Within rev-vdW-DF2, C6H6 adlayer on Si-terminated Mo3Si(110) (slab area 2.03 × 10⁻¹⁴ cm² per cell) is found to have a WF at 0.5 per nm² of 4.47 eV, an average QTAIM (Bader) charge per adsorbate at 0.5 nm⁻² of 0.03 e, a WF at 1.0 per nm² of 4.33 eV, an average QTAIM (Bader) charge per adsorbate at 1.0 nm⁻² of 0.01 e, a WF at 1.5 per nm² of 4.27 eV and an average QTAIM (Bader) charge per adsorbate at 1.5 nm⁻² of 0.00 e.

Within ωB97M-V//ωB97X-D3(BJ), the gas-phase ligand-exchange reaction SiH(CH3)3 + AlCl3 → SiHCl(CH3)2 + Al(CH3)Cl2 (remark: not checked against measurements) is found to have a heat of reaction ΔH at 298 K of 29.4 kJ mol⁻¹, a Gibbs free energy of reaction at 100 °C and 1 bar of 19.4 kJ mol⁻¹, a Gibbs free energy of reaction at 200 °C and 1 bar of 17.0 kJ mol⁻¹, a Gibbs free energy of reaction at 300 °C and 1 bar of 14.6 kJ mol⁻¹ and a Gibbs free energy of reaction at 400 °C and 1 bar of 12.3 kJ mol⁻¹.

Within transition-state theory on HSE06-D3(BJ)//r2SCAN+rVV10, the reaction Mo(CO)6 → Mo(CO)5* + CO at a full inhibitor layer of butanoic acid (bound by nPrCOOH + NH2* → C4H7O2* + NH3; 4.3 per nm²) on a-Si3N4 with 4.3 NH2/nm² and 4.3 NH/nm² (A = 1.16 nm², P = 10 Pa) (remark: not checked against measurements; its edge-sharing tetrahedra may be unusually reactive; one patch of a glass that a learned potential made; the slab has a lower form; with estimated vibrations) is found to have a common logarithm of the forward reaction rate coefficient (per second, from the adsorbed state) at 250 °C of -11.9.

Within r2SCAN-D4/SMD//B3LYP-D4, Si nitride Si-N scission by HCl (SiF3-N(SiH3)2 cluster, aqueous phase) (reactants plus 3 explicit H2O, preformed etchant complex conc. 1 M, associative mechanism) (remark: this method missed its lab check) is found to have a ΔG of the reactant complex vs. separated reactants (25 °C) of 28.0 kJ mol⁻¹, a G(TS1) − G(separated reactants) for Si–O formation at 25 °C of 47.6 kJ mol⁻¹, a Gibbs free energy of the first intermediate (adduct) relative to the separated reactants at 25 °C of 38.4 kJ mol⁻¹, a ΔG of TS2 vs. separated reactants (H transfer, 25 °C) of 42.4 kJ mol⁻¹, a ΔG(IM2) relative to isolated reactants (adduct, T = 25 °C) of 40.2 kJ mol⁻¹ and a Gibbs free energy change at 25 °C from the isolated reactants to the third transition state (transfer of hydrogen) of 45.2 kJ mol⁻¹.

The band of the Si-H stretch of SiH bonded to three Si (one mode per cell) at the reacting site after the step Si-H* + SiMe3Cl → Si-SiMe3* + HCl on Si(100)-(2×1):H with one H bonded to each Si of every dimer (computational cell 1.2 nm² in area) was studied in r2SCAN+rVV10 (remark: the product may have lower forms), where its ω_harm equals 2180 cm-1, its Morse estimate of the anharmonic vibrational wave number equals 2102 cm-1 and its harmonic freq. (deuterated, H → D) equals 1567 cm-1.

Within detailed balance with unit sticking on RPBE//rev-vdW-DF2, MeCpH adsorbed on Si-terminated PtSi(011) (axes b < a < c) (MeCpH: 1-methylcyclopentadiene) (remark: the same calculation in rev-vdW-DF2 missed its lab check on binding energies) is found to have a lg(k_des/s⁻¹) at T = 200 °C of 8.9, a lg(k_des/s⁻¹) at T = 300 °C of 10.6 and a lg(k_des/s⁻¹) at T = 400 °C of 11.8.

Within GGA-PBEsol, atomic sulfur adsorbed on the (111) surface of Ni (Fm-3m) (S* on the fcc site in the middle of the terrace (CN = 3 to terrace Ni), one adsorbate per 7.3 Å step length, non-reconstructed (332) vicinal slab, 11.3 Å terraces, close-packed B-step with a triangular microfacet) (remark: converged only to about 0.04 eV) is found to have a ΔΦ relative to the clean surface of 0.02 eV.

hexafluoroacetylacetone (enol) adsorbed on bare α-Al2O3(0001) (coverage 0.73 per nm², intact) was studied in RPBE-D3//r2SCAN+rVV10 (remark: not checked against measurements; at best metastable, as a reacted form is lower in r2SCAN+rVV10; a bond of the surface opens), where its adsorption energy (negative if bound) equals -1.01 eV.